DFT results

Within r²SCAN molecular dynamics, the recoil ejection of GaCl3 from the surface of initially clean GaAs(110) with 8.9 Cl atoms added per nm² (entire GaCl$_3$ fragment knocked perpendicularly away from the surface, initially held by 1 Ga–Cl bond with its Ga atom 1.78 Å lower than the highest atom, lateral cell area 1.35 nm², 0 K) (remark: not checked against measurements) is found to have an estimated outward translational kinetic energy of emitted GaCl$_3$ far from the surface, given a recoil of 0.6829 eV of 0.01 eV, an estimated outward translational kinetic energy of emitted GaCl$_3$ far from the surface, given a recoil of 0.9486 eV of 0.27 eV and an estimated outward translational kinetic energy of emitted GaCl$_3$ far from the surface, given a recoil of 1.581 eV of 0.88 eV.